First-principles data

1. TiP2 (Pnma, no. 62): derived from the RPA on formation and cohesion (on r²SCAN's orbitals) formation energy of a compound per P atom by the RPA -1.24 eV